[r²SCAN] orthorhombic As₃Ti₅ in Pnma: net moment = 0.0 μB per atom
[r2SCAN0] tetragonal F₃₂Hg₇PbRb₁₆ in P4/mmm: theoretical band gap = 4.1 eV
[r²SCAN] ZnMnTi2O6 in R3, (0001) surface: surface energy = 0.8 J/m²
[r²SCAN] monoclinic GeO₅Sn₃ in P2₁ (remark: no self-trapped carrier was found): hole self-trapping energy = 0.00 eV
[r²SCAN] hexagonal Hf₄N₃Sn in P6₃/mmc, (0001) face: work function = 4.8 eV
[r2SCAN+U] triclinic CrFe₅O₂₄P₆ in P1: bulk modulus = 116 GPa
[r²SCAN] In2AsSe in P4/mmm: net moment = 0.0 μB per atom
[RPBE] CsCl-type CoZr, (110) face: adsorption energy of OH by RPBE = -1.62 eV
[r²SCAN] Ti3Nb2B6 in Cmmm: surface energy of the lowest termination of the easiest face = 2.20 J/m², work function of the lowest termination of the easiest face = 3.23 eV
[r2SCAN+rVV10] Zn2GeSe4 in I-4: net moment = 0.0 μB per atom
[r²SCAN] tetragonal Ba₂Ge₂MnO₇ in P4̄2₁m, (101) face: adsorption energy of CO on a metal or metalloid ion = -0.54 eV
[r²SCAN] orthorhombic AuLa in Cmcm, (010) face: work function = 2.7 eV
[r²SCAN] orthorhombic CoGe₂Sc in Pbam: density = 6.79 g/cm³, energy above competing phases = 6 meV/atom, cohesive energy = 4.65 eV/atom, states at Fermi level = 0.37 per eV per atom
[DD-r2SCANH with spin-orbit coupling] monoclinic I₃TeZn₂ in P2₁/c: theoretical band gap = 3.2 eV
[r2SCAN+rVV10] rhombohedral CaCl₆Tl₄ in R3̄c: shear modulus = 10 GPa, Young's modulus = 26 GPa
[r²SCAN] triclinic Al₁₂BC₁₂Ta₃₆ in P1, spin-paired calculation: energy of formation = -0.5 eV per atom